Compound  Space group  System  Theory  Remark  Isotropic ²⁹Si hyperfine coupling a [MHz]  Axial ²⁹Si hyperfine coupling b (A∥ = a + 2b) [MHz]
Si (elemental silicon)  -  carbon-aluminum pair (C$_\text{i}$–Al$_\text{Si}$), charge 0, spin 1/2, about C2v symmetry, nucleus: Si with 3 Si at 2.33 to 2.34 Å and 1 Al at 2.35 Å, 3.51 Å from the atom with the most spin, mean of 2 alike  PBEsol on HSE06 geometries  the isotropic part lacks core polarization  -36.2  -3.69
4H-carborundum  -  nitrogen-nitrogen pair (N$_\text{i}$–N$_\text{C}$), 4H polytype, charge +1, spin 1/2, on the quasi-cubic site of C, about Cs symmetry, nucleus: Si with 2 N at 1.67 to 1.85 Å and 2 C at 1.86 Å, 2.45 Å from the atom with the most spin  PBEsol on HSE06 geometries  the isotropic part lacks core polarization  -108  -3.11
β-Si3N4  P63/m  C on N's site next to a vacancy of N, charge +1, spin 1/2, on the N site with 3 Si at a mean 1.74 Å and the N site with 3 Si at a mean 1.74 Å, about C1 symmetry, nucleus: Si with 3 N at 1.73 to 1.75 Å and 1 C at 1.85 Å, 1.85 Å from the atom with the most spin  HSE06  this charge is never the stable one; the isotropic part lacks core polarization  35.7  -0.97
alpha-quartz SiO2  P3221  P on Si's site next to interstitial H, charge +1, spin 1/2, about C1 symmetry, nucleus: Si with 4 O at 1.59 to 1.68 Å, 2.83 Å from the atom with the most spin  PBEsol on HSE06 geometries  this charge is never the stable one; the isotropic part lacks core polarization  2.75  -0.74
sinoite (disilicon dinitride oxide)  -  vacancy-fluorine pair (VN–FO), charge -1, spin 1/2, about C1 symmetry, nucleus: Si with 3 N at 1.75 to 1.77 Å and 1 Si at 2.51 Å, 2.51 Å from the atom with the most spin  HSE06  the isotropic part lacks core polarization  -523  -22.2